Calculated properties

formula	space group	functional	remark	energy of mixing ΔE$_{mix}$ (reference states: In$_2$ZrCl$_6$ and Au$_2$ZrCl$_6$, both in space group P-3m1) [meV per atom]
InAuZrCl6	P3m1	SCAN	doubtful: the cell and its end members may not have kept one structure	-2.688